Simulation summary

a collision-limit estimate on ωB97M(2)//PBE0-D3(BJ) predicts that the gas-phase reaction Mo(CO)5(NCMe) → Mo(CO)4(NCMe) + CO (NCMe: acetonitrile) (remark: not checked against measurements) has a log10 of an upper bound on the high-pressure rate constant in s⁻¹ (200 °C) of 1.7, a log10 of an upper bound on the high-pressure rate constant in s⁻¹ (300 °C) of 4.7 and a log10 of an upper bound on the high-pressure rate constant in s⁻¹ (400 °C) of 6.8. a collision-limit estimate on ωB97M(2)//PBE0-D3(BJ) predicts that the gas-phase reaction Ti(GeH3)Cl3 → TiCl3 + GeH3 (remark: not checked against measurements) has a log10 of an upper bound on the high-pressure rate constant in s⁻¹ (200 °C) of -0.2, a log10 of an upper bound on the high-pressure rate constant in s⁻¹ (300 °C) of 2.9 and a log10 of an upper bound on the high-pressure rate constant in s⁻¹ (400 °C) of 5.2. a collision-limit estimate on ωB97M-V//PBE0-D3(BJ) gives the gas-phase reaction ZnMe(OSiH3) → ZnMe + OSiH3 (remark: not checked against measurements) a log10 of an upper bound on the high-pressure rate constant in s⁻¹ (200 °C) of -32.5, a log10 of an upper bound on the high-pressure rate constant in s⁻¹ (300 °C) of -23.8 and a log10 of an upper bound on the high-pressure rate constant in s⁻¹ (400 °C) of -17.6. a collision-limit estimate on ωB97M(2)//PBE0-D3(BJ) gives the gas-phase reaction Ru(CO)4(NCMe) → Ru(CO)3(NCMe) + CO (NCMe: acetonitrile) (remark: not checked against measurements) a log10 of an upper bound on the high-pressure rate constant in s⁻¹ (200 °C) of 5.9, a log10 of an upper bound on the high-pressure rate constant in s⁻¹ (300 °C) of 8.1 and a log10 of an upper bound on the high-pressure rate constant in s⁻¹ (400 °C) of 9.6.